Within transition-state theory on RPBE//r2SCAN+rVV10, the reaction Mg-O-H* + ZnEt2 → Mg-O-ZnEt* + C2H6 (next cycle's ligand exchange; following O-H* + MgCp2 → O-Mg(C5H5)* + CpH and then O-Mg(C5H5)* + H2O → O-Mg(OH)* + CpH; the grafted Mg is bonded to two O and one OH of the surface) on hydroxylated α-cristobalite SiO2(101) (single silanols, 4.9 OH/nm²) (1.63 nm² cell) (remark: r2SCAN+rVV10 missed its lab check on barriers; other bonds change too; the starting surface has a lower form) is found to have a log10 of the number of barrier crossings per second per free site from the gas at 1 Torr and 400 °C of -2.8.